Computed values

At the BEEF-vdW level, Nb substituting for Co in delafossite PdCoO2 in R-3m (25% Nb) shows a spin polarization P close to the Fermi level of 11.09 %, a net spin magnetization integrated over the cell of 1.575 μ_B and a largest local spin magnetic moment μ_spin of 0.206 μ_B.
According to HSE06, the (110) surface plane of SrCaHgP₂ in Cmc2₁ (d_slab = 12.3 Å) has a CBM depth below vacuum of 2.1 eV.